Task: estimate the r2SCAN result for NpAgKS3 (space group #63).
Answer: K RMS displacement per axis at 298 K 0.178 Å, Ag RMS displacement per axis at 298 K 0.126 Å, Np RMS displacement per axis at 298 K 0.089 Å and S RMS displacement per axis at 298 K 0.107 Å